Calculated properties

We ran PBEsol at r2SCAN's lattice on Al on Y's site next to interstitial O in cubic Y2O3 (Ia-3) (charge 0, C1 symmetry, local vibrational mode: the 2nd highest of 2, mainly a stretch of O-Al) (remark: its lab check passed, but had no case like this; may lie within the host's longitudinal optical band) and found that its harmonic vibrational frequency is 618 cm-1.
We ran r²SCAN on a vacancy of Si next to interstitial F in 4H-SiC (P63mc) (4H polytype, charge -2, Cs symmetry, local vibrational mode: the only one, mainly a stretch of C-F) (remark: may lie within the host's longitudinal optical band) and found that its harmonic vibrational frequency is 968 cm-1.
We ran r²SCAN on the Sn–F complex (Sn_Ge–F_i) in zinc-blende Si0.5Ge0.5 (an ordered alloy, charge +1, C1 but nearly Cs symmetry, local vibrational mode: the 5th highest of 5 found about its light atoms, in a phonon gap) (remark: its lab check passed, but had no case like this; the defect has a further local mode, which wasn't calculated) and found that its harmonic vibrational frequency is 331 cm-1.
We ran GGA-PBEsol on the band of the Mo-C stretch of CH2 bonded to C and Mo (one mode per cell) at the reacting site after the step O-MoCl4* + AlEt3 → O-MoEtCl3* + AlEt2Cl (earlier: MoCl5 binds at O-H and loses Cl as HCl) on low-cristobalite SiO2(101) (single-silanol coverage: 4.9 nm⁻²) (1.6 nm² cell) (remark: such values missed their lab check in r2SCAN+rVV10; another conformer than in r2SCAN+rVV10; the product may have lower forms) and found that its harmonic frequency is 505 cm-1.
When the band of the O-C stretch of CH3 bonded to O (one mode per cell) at the reacting site after the step MeOH → OMe* + H* (MeOH dissociates at a bond to H) on O/Ru(0001) at θ = 1/4 ML, hcp hollow sites, (2×2) (1.0 nm² cell) is calculated with GGA-PBEsol (remark: such values missed their lab check in r2SCAN+rVV10; the product may have lower forms), the harmonic frequency is 1008 cm-1.
When the Be–vacancy complex (Be_In–V_P) in zinc-blende InP (charge +2, C3v symmetry, local vibrational mode: the highest of 4 found about its light atoms, 2-fold degenerate) is calculated with RPBE at r2SCAN's lattice (remark: the defect has a further local mode, which wasn't calculated; further local modes may be missing), the harmonic vibrational frequency (64-site supercell, single k-point) is 591 cm-1.
We ran r2SCAN+rVV10 on the band of the Mo-C stretch of C bonded to three Mo and O (one mode per cell) at the reacting site after the step CoCp(CO)2 → Co(C5H5)(CO)* + CO* on uncovered (110) face of molybdenum (1.1 nm² cell) (remark: such values missed their lab check in r2SCAN+rVV10; the product may have lower forms) and found that its harmonic frequency is 402 cm-1 and its ν̃_harm with H replaced by ²H is 402 cm-1.
We ran rev-vdW-DF2 on the band of the bend of GeH bonded to three Si (2 modes per cell) at the reacting site before the step Cl* + H* → HCl(g) (at two neighbouring top atoms (Ge-Cl and Ge-H)) on otherwise H-terminated Si(111) (1.2 nm² cell) and found that its intensity-weighted average harmonic wavenumber is 549 cm-1.
We ran GGA-PBEsol on the band of the O-H stretch of hydrogen-bonded OH bonded to Ga and In (the lower in wavenumber of 2 such; one mode per cell) at the reacting site before the step O-H* + O-WF5* → (O)2WF4* + HF (earlier: WF6 binds at O-H and loses F as HF) on OH-terminated amorphous InGaZnO4 (6.9 OH nm⁻²) (1.2 nm² cell) (remark: such values missed their lab check in r2SCAN+rVV10; one small patch, and a learned potential made the glass) and found that its harmonic frequency is 2998 cm-1.
When the band of the antisymmetric C-H stretch of CH3 bonded to N (mixed with the antisymmetric C-H stretch of CH3 bonded to C; the higher in wavenumber of 2 such; 2 modes per cell) at the reacting site after the step N-H* + Mo(NtBu)2(NMe2)2 → N-Mo(NtBu)2(NMe2)* + HNMe2 on β-Si3N4(0001) with 6.0 NH2/nm² and 6.0 NH/nm² (1.5 nm² cell) is calculated with GGA-PBEsol (remark: such values missed their lab check in r2SCAN+rVV10; the product may have lower forms), the intensity-weighted average harmonic wavenumber is 3022 cm-1.
When Li on Ga's site next to Si on Ga's site in beta-Ga2O3 (C2/m) (charge +1, at a 4-fold site of Ga, C1 symmetry, local vibrational mode: the highest of 3, mainly a stretch of O-Si) is calculated with r²SCAN (remark: its lab check passed, but had no case like this), the harmonic vibrational frequency is 980 cm-1, the harmonic LVM frequency ω with ³⁰Si instead of ²⁸Si as the defect Si atom is 969 cm-1 and the harmonic wavenumber after ¹⁶O → ¹⁸O isotopic substitution of one oxygen atom 1.60 Å from the defect's silicon is 948 cm-1.
When the band of the N-H stretch of weakly hydrogen-bonded NH bonded to three Al (one mode per cell) at the reacting site before the step O-H* + HfCl4 → O-HfCl3* + HCl on (10-10) face of AlN whose topmost Al atoms each carry one OH and whose topmost N atoms each carry one H (0.9 nm² cell) is calculated with r2SCAN+rVV10, the harmonic frequency is 3338 cm-1 and the ν̃_harm with H replaced by ²H is 2437 cm-1.
When the band of the O-H stretch of hydrogen-bonded OH bonded to two Hf (one mode per cell) at the reacting site before the step O-H* + AlMe3 → O-AlMe2* + CH4 on hydroxylated m-HfO2(-111) with 2.3 terminal and 2.3 bridging OH groups per nm² (1.3 nm² cell) is calculated with r2SCAN+rVV10 (remark: such values missed their lab check in r2SCAN+rVV10), the harmonic frequency is 3112 cm-1 and the ν̃_harm with H replaced by ²H is 2270 cm-1.
When the band of the Ir-H stretch of IrH bonded to 9 Ir (one mode per cell) at the reacting site before the step Me* + H* → CH4 (earlier: CH4 dissociates at a bond to H) on uncovered (111) face of iridium (1.0 nm² cell) is calculated with r2SCAN+rVV10 (remark: such values missed their lab check in r2SCAN+rVV10), the harmonic frequency is 2200 cm-1, the ν_anh (Morse estimate) is 2117 cm-1 and the ν̃_harm with H replaced by ²H is 1560 cm-1.
When a gain peak (mostly the antisymmetric C-H stretch of CH3 bonded to N; the lower in wavenumber of 2 such) in the infrared difference spectrum (after less before, reacting groups only, field normal to the surface, 20 cm-1 line width) of the step Ge-H* + SiMe3(NMe2) → Ge-NMe2* + SiHMe3 on (2×1)-reconstructed Ge(100) surface with each dimer atom capped by a single H (1.3 nm² cell) is calculated with r2SCAN+rVV10 (remark: the product may have lower forms), the harmonic frequency is 3054 cm-1.
We ran PBEsol at r2SCAN's lattice on the Si–Zn complex (Si_Ga–Zn_Ga) in wurtzite GaN (charge 0, C1 symmetry, local vibrational mode: the highest of 8, mainly a stretch of N-Si) and found that its harmonic vibrational frequency is 809 cm-1.